DFT results

crystal & symmetry & system & functional & remark & result \\
\hline
GaP & F-43m & S on P's site at the Ga core of the Lomer edge dislocation, Burgers vector 1/2⟨110⟩, line along ⟨110⟩, glide plane (001), core structure: 5/7 ring, one defect per 15.4 Å of line & HSE06 on r2SCAN geometries & the same calculation in r2SCAN missed its lab check in Si; includes the potential of a charged line, which depends on the cell; the crystal between the cell's cores is strongly sheared & binding energy to the dislocation (positive if they attract, Fermi level 0.5 eV above the valence band) 1.00 eV; binding energy to the dislocation (positive if they attract, Fermi level 1.59 eV above the valence band) 1.00 eV \\
GaN & P6_3mc & Sc on Ga's site at the threading edge (a-type) dislocation, Burgers vector 1/3⟨11-20⟩, line along [0001], glide plane (1-100), core structure: 8 ring, one defect per 10.4 Å of line & r²SCAN & this method missed its lab check in Si; the clean core has a lower form, which was corrected for; the core shifts or is rebuilt, so it depends on the defects' spacing & binding energy to the dislocation (positive if they attract, Fermi level 0.5 eV above the valence band) 1.80 eV; binding energy to the dislocation (positive if they attract, Fermi level 2.03 eV above the valence band) 1.80 eV \\
Si & Fd-3m & interstitial Be at the Lomer edge dislocation, Burgers vector 1/2⟨110⟩, line along ⟨110⟩, glide plane (001), core structure: 5/7 ring, one defect per 15.4 Å of line & r²SCAN & this method missed its lab check; may be much too strong, as the cell's other dislocations add to the shear; the clean core has a lower form, which was corrected for; the crystal between the cell's cores is strongly sheared & binding energy to the dislocation (positive if they attract, Fermi level 0.21 eV above the valence band) 0.71 eV; binding energy to the dislocation (positive if they attract, Fermi level 0.54 eV above the valence band) 1.04 eV \\
SiC & P6_3mc & Cu on Si's site at the threading edge (a-type) dislocation, 4H form, slip vector 1/3⟨11-20⟩ on (1-100), line sense along [0001], best core structure found by energy, defect repeat distance along the line 10.1 Å & r²SCAN & this method missed its lab check in Si; may not be converged with the cell's size; a better reconstructed core would probably bind less & binding energy to the dislocation (positive if they attract, Fermi level 0.69 eV above the valence band) 2.82 eV; binding energy to the dislocation (positive if they attract, Fermi level 1.38 eV above the valence band) 2.93 eV \\
Ge & Fd-3m & interstitial Ag at the 90° Shockley partial, Burgers vector 1/6⟨112⟩, line along ⟨110⟩, glide plane (111), core structure: glide set, with the double-period reconstruction, one defect per 16.1 Å of line & r²SCAN & this method missed its lab check in Si & binding energy to the dislocation (positive if they attract, charge +1) 0.96 eV \\
Nb & Im-3m & Ir on Nb's site at the 1/2⟨111⟩ edge dislocation, b = 1/2⟨111⟩, line direction ⟨112⟩, slip plane (110), defect spacing of 8.0 Å along the line & PBEsol & the same calculation in r2SCAN missed its lab check in other metals & binding energy to the dislocation (positive if they attract) 0.04 eV \\
InP & F-43m & interstitial F at the In core of the 90° Shockley partial, Burgers vector 1/6⟨112⟩, line along ⟨110⟩, glide plane (111), core structure: glide set, with the double-period reconstruction, one defect per 16.7 Å of line & r²SCAN & this method missed its lab check in Si; includes the potential of a charged line, which depends on the cell & binding energy to the dislocation (positive if they attract, Fermi level 0.54 eV above the valence band) 1.49 eV; binding energy to the dislocation (positive if they attract, Fermi level 1.03 eV above the valence band) 0.51 eV \\
AlAs & F-43m & interstitial H at the As core of the 30° Shockley partial, Burgers vector 1/6⟨112⟩, line along ⟨110⟩, glide plane (111), core structure: glide set, with its core atoms paired along the line, one defect per 16.1 Å of line & dielectric-dependent r2SCAN hybrid on r2SCAN geometries & the same calculation in r2SCAN missed its lab check in Si; includes the potential of a charged line, which depends on the cell & binding energy to the dislocation (positive if they attract, charge -1) 1.50 eV \\